{"formula": "(101)-oriented tetragonal GeO2Y2 surface", "sg": "I4/mmm", "xc": "r2SCAN", "work function [eV]": 3.11}
{"formula": "Bi3Ir3O11", "sg": "Pn-3", "xc": "r2SCAN", "ρ [g/cm3]": 11.03, "E_compound − E_competing phases [meV atom⁻¹]": -9, "E_coh [eV atom⁻¹]": 4.60, "DOS(EF) [per eV per atom]": 0.20}
{"formula": "rhombohedral Ca2Mg2Zn15", "sg": "R-3m", "xc": "r2SCAN", "average volume per atom [Å3/atom]": 16.4}
{"formula": "tetragonal GeHf2O8Zr", "sg": "I-42m", "xc": "HSE06", "magnetic moment [μB per atom]": 0.00}
{"formula": "tetragonal ordered AgIn0.5Ga0.5Se2", "sg": "I-42m", "xc": "r2SCAN", "formation energy per atom [eV atom⁻¹]": -0.52}
{"formula": "(131)-oriented orthorhombic Al3MgTi2 surface", "sg": "Cmmm", "xc": "r2SCAN", "work function [eV]": 4.27}
{"formula": "tetragonal Cd8P32PdSi16Zn7", "sg": "I-4", "xc": "HSE06", "calculated Eg [eV]": 0.92}
{"formula": "(010)-oriented orthorhombic O4OsZn surface", "sg": "Cmmm", "xc": "RPBE", "H2O adsorption energy (RPBE) [eV]": -0.38}
{"formula": "YAgW2O8", "sg": "C2/m", "xc": "r²SCAN+rVV10", "average volume per atom [Å3/atom]": 12.5}
{"formula": "cubic Ba2NiO6U", "sg": "Fm-3m", "xc": "r²SCAN+U", "average volume per atom [Å3/atom]": 14.6}
{"formula": "monoclinic magnesium aluminate", "sg": "P21/c", "xc": "r2SCAN", "energy of the self-trapped hole level above the valence band maximum [eV]": 2.45, "self-trapped hole (STH) binding energy [eV]": 1.046}
{"formula": "tetragonal As2CuY", "sg": "P4/nmm", "case": "no spin", "xc": "r2SCAN", "formation energy per atom [eV atom⁻¹]": -0.93}
{"formula": "(10-11)-oriented hexagonal Ba3MgO9Ru2 surface", "sg": "P63/mmc", "xc": "r2SCAN", "remark": "may be polar", "surface energy [J m⁻²]": 1.14}
{"formula": "triclinic InO24Pb7Zr8", "sg": "P1", "xc": "B3LYP", "remark": "the magnetic order is undecided", "highest magnetic moment on any atom [μ_B]": 0.15, "magnetisation μ0M [T]": 0.02}
{"formula": "monoclinic Ca6OZn2", "sg": "P21/c", "xc": "r2SCAN", "remark": "the magnetic order is undecided", "highest magnetic moment on any atom [μ_B]": 0.07, "magnetisation μ0M [T]": 0.00, "absolute DOS spin polarization at EF [%]": 6}
{"formula": "monoclinic Al15Cu8FeO32", "sg": "C2/m", "xc": "r²SCAN+U", "formation energy per atom [eV atom⁻¹]": -2.54}
{"formula": "tetragonal barium hydride iodide", "sg": "P4/nmm", "xc": "HSE06", "magnetic moment [μB per atom]": 0.00}
{"formula": "(01-11)-oriented trigonal TiW2 surface", "sg": "P-3m1", "xc": "r2SCAN", "r2SCAN-calculated energy of nondissociative adsorption of H2O [eV]": -0.84}
{"formula": "cubic Pd3Sb4Zr3", "sg": "I-43d", "xc": "HSE06+D3", "calculated Eg [eV]": 0.83}
{"formula": "NiV2O6", "sg": "P-1", "xc": "r²SCAN+U+rVV10", "bulk modulus B0 [GPa]": 114}
{"formula": "Gd7Ni8TiO16", "sg": "P-1", "xc": "HSE06", "formation energy per atom [eV atom⁻¹]": -2.39}
{"formula": "triclinic Li7O16W5", "sg": "P1", "xc": "r²SCAN+U+rVV10", "formation energy per atom [eV atom⁻¹]": -2.23}
{"formula": "tetragonal Al2BiSb", "sg": "I-42d", "case": "Mo-on-Al substitution", "xc": "the study of a defect in HSE06 (with r²SCAN's lattice and size correction)", "HSE06 donor ionization energy [eV]": 0.76, "deepest defect level from the nearest band edge (HSE06) [eV]": 0.41}
{"formula": "Zr4O", "sg": "R-3", "xc": "r²SCAN+rVV10", "formation energy per atom [eV atom⁻¹]": -1.25}